First-principles data

Task: estimate the rSCAN result for Tl₃AsS₃ (R3m) (remark: doubtful: it includes the strain energy of another functional's geometry).
Answer: E_f -0.39 eV atom⁻¹

Task: estimate the GGA-PBEsol result for a 2D form of Sn₃Se₅Te (with the lattice vectors of Mo₃Se₅Te).
Answer: electronic density of states near the Fermi level (within about 0.2 eV) 0.364 states/eV per atom